formula; symmetry; case; method; remark; result
β-Ga2O3; No. 12; In at the Ga position, uncharged, at the octahedral gallium position; HSE06 (partly with r2SCAN force constants) + T-matrix; not checked against measurements; ν_res for phonon scattering 3.1 THz
amorphous In-Ga oxide (In:Ga = 3:1); -; O atom (bonded to 3 In at 2.02 to 2.08 Å), defect-free, quenched sample 1; r2SCAN with semicore states; "such values missed their lab check; a learned potential made the glass"; NQCC C_Q for ¹⁷O 5.36 MHz
the gas-phase reaction Hf(iPr)(OMe)3 → Hf(OMe)3 + iPr; -; -; r2SCAN-D4//PBE0-D3(BJ); not checked against measurements; bond dissociation energy at 298 K (as an enthalpy) 252.4 kJ/mol
dissociative ionization of gas-phase AlFI2 by electron impact to give AlI2⁺ + F + 2e⁻; -; -; PBE0-D3(BJ)//ωB97X-D3(BJ); not checked against measurements; thermochemical threshold at 0 K 13.44 eV
P on the Al site at the (112)[1-10] symmetric tilt grain boundary of θ-CuAl2; -; solute coverage 1.21 atoms/nm²; RPBE; "not checked against measurements; may include another fault beside the boundary; a lower structure may exist"; lowest segregation energy relative to the same kind of site in bulk CuAl2 (negative if bound) -0.25 eV
tetragonal Sc3MgRu2; No. 123; monocrystalline with (111) top facet, current flow along [1-10], zero surface specularity; r2SCAN + a Boltzmann size-effect model; "not checked against measurements; its bulk resistivity comes from a calculation that missed its lab check"; "thin-film resistivity at 295 K and 5 nm thickness 32.3 μΩ·cm; thin-film resistivity at 295 K and 10 nm thickness 22.3 μΩ·cm; thin-film resistivity at 295 K and 20 nm thickness 17.1 μΩ·cm"
hydroxylated m-ZrO2(-111) surface (4.5 bridging OH/nm²); -; reaction RuCp2 → Ru(C5H5)* + C5H5* (RuCp2 = bis(cyclopentadienyl)ruthenium), 1.33 nm² supercell, gas pressure 10 Pa; transition-state theory on HSE06-D3(BJ)//r2SCAN+rVV10; "r2SCAN+rVV10 missed its lab check on sticking probabilities; the saddle may be that of another motion; with estimated vibrations"; log10 of the surface reaction rate constant relative to the adsorbed state, k in s⁻¹, T = 250 °C -8.4
C/RuSi(110), CsCl-type substrate, one adsorbed C atom per cell; -; slab cell with in-plane area A = 96 Å^2; LAK + Boltzmann transport; "the same calculation in r2SCAN missed its lab check on pure metals; a wider cell would probably scatter more"; "diffuse scattering fraction 1 - p (0 for specular scattering) 0.312; surface-scattering contribution to the resistivity–thickness product per surface, thick-film limit, averaged over current directions 10.09 μΩ cm nm; surface-scattering contribution to the resistivity–thickness product per surface, thick-film limit, current along [001] 8.70 μΩ cm nm; surface-scattering contribution to the resistivity–thickness product per surface, thick-film limit, current along [1-10] 11.50 μΩ cm nm; effective diffuse-scattering area per defect 2.0 Å²; Δ(ρd) at 1 defect/nm², relative to the clean surface 0.66 μΩ cm nm"
α-quartz SiO2; -; Ir interstitial defect, charge +1, spin 1, about C2 symmetry, nucleus: Ir with 2 O at 2.08 Å, part of the defect and with the most spin; PBEsol on HSE06 geometries; -; local spin population from Voronoi analysis 1.609 electrons
monoclinic As2Se3; P21/c; B on As's site, on the 4e site with 3 Se neighbours at a mean 2.42 Å; r2SCAN+rVV10; -; Bader charge of the B atom in charge state 0 0.88 e
monoclinic HfO2; No. 14; Zr at the Hf position adjacent to a H interstitial defect, M_tot = 0 μ_B at q = +1, M_tot = 1 μ_B at q = 0; HISS + one-dimensional multiphonon theory with HSE06 coupling; "one charge is never the lowest (negative U); near or past the s-wave limit, so it only shows fast capture; such values missed their lab check badly, and real capture can be far faster"; electron capture cross section by direct multiphonon emission at 300 K for the defect in charge state +1 8.3e-13 cm²
the gas-phase reaction HfCp2(OiPr)2 → HfCp2(OH)(OiPr) + propene; -; -; transition-state theory on ωB97M-V//PBE0-D3(BJ); not checked against measurements; "log10 k∞ (s⁻¹) at 200 °C -15.5; log10 k∞ (s⁻¹) at 300 °C -10.4; log10 k∞ (s⁻¹) at 400 °C -6.7"
first intermediate of Si-N bond cleavage by H3PO4 in the silicon nitride cluster model Si(NHSiH3)(NH2)2-NHSiH3 in water; -; "3 further explicit waters, etchant at 1 mol/L, associative path; at this point: adduct"; ωB97M-V/SMD//B3LYP-D4; -; "WBI(Si–N_leaving) 0.72; IAO charge on the central Si atom 1.71 e; IAO partial charge of the leaving nitrogen atom -1.16 e; Si-O WBO (newly formed bond) 0.47"
anatase TiO2 supercell of 16 formula units with 2 Ti replaced by B and 1 O vacancy; -; stress-free P-1 cell, most stable atomic arrangement found, axes from the ideal anatase unit cell (a ≤ b); GGA-PBEsol; not checked against measurements; "unit cell parameter a 3.759 Å; cell length b 3.796 Å; cell parameter along the c axis 9.659 Å; formula-unit volume 34.45 Å³; maximum absolute deviation of the lattice angles α, β, γ from 90° 1.0 °"
anatase TiO2(001) hydroxylated to 4.7 terminal OH groups/nm²; -; "Hf atom (in Cl3Hf; bonded to 3 Cl, and to 2 O of the surface) of the adsorbed product of the step O-H* + HfCl4 → O-HfCl3* + HCl, adsorbate coverage of 0.78 per nm²"; r2SCAN ΔSCF on r2SCAN+rVV10 geometries; "its lab check passed, but had no case like this; the real surface's full reconstruction is left out; its calibration, in a metal, may not carry over; the product may have lower forms; less sure for a transition metal in a compound"; Hf 4f7/2 BE (vs. E_vac of the adsorbate-free surface, one-point calibration to experiment) 22.34 eV
tetragonal Hf2PdSb3; No. 115; structure optimized with r2SCAN; r²SCAN; -; "areal ballistic conductance for transport normal to the (001) plane 0.177 ×10¹⁵ S/m²; areal ballistic conductance for transport normal to the (100) plane 0.481 ×10¹⁵ S/m²; areal ballistic conductance for transport normal to the (110) plane 0.422 ×10¹⁵ S/m²; areal ballistic conductance for transport normal to the (101) plane 0.450 ×10¹⁵ S/m²; areal ballistic conductance for transport normal to the (111) plane 0.409 ×10¹⁵ S/m²"